Computed values

HSE06 run on cuprite Cu2O, defect pair of a Mg-for-Cu substitution and a Mg-for-Cu substitution (remark: the host may rearrange around Mg_Cu–Mg_Cu(0)) finished: complex binding energy for (Mg_Cu–Mg_Cu)^{0} from Mg_Cu^{0} + Mg_Cu^{0} (positive = bound) = 1.86 eV
r²SCAN with HSE06 band edges run on ordered Ba0.875Sr0.125TiO3 (I4mm), vacant Ti site, 8c site (0.25, 0.25, 0.88) (remark: By its imaginary polar vibration the perfect crystal would distort at 0 K, and these numbers are for the undistorted form) finished: unpaired electron count at charge +2 = 0.00, unpaired electron count at charge +1 = 1, unpaired electron count at charge 0 = 0.00, unpaired electron count at charge -4 = 0.00
r²SCAN with HSE06 band edges run on potassium tin oxide (K4SnO4) (P-1), vanadium-for-Sn substitution, defect formation energy minimized over growth conditions (remark: further charges may be stable; Its formation energy is below zero at every Fermi level, so either the crystal takes up this defect in bulk, or a competing phase that would limit it isn't listed) finished: E_form (E_F at midgap) = -1.35 eV
HSE06 run on silver iron vanadium oxide (Ag3FeV2O8) (C2/c), (11-4) face, O-terminated, with O and O beneath, from the bulk band edges finished: EA = 4.81 eV